1. ordered PbSe0.75Te0.25 [Cmmm]: HSE12 calculated smallest direct gap 0.794 eV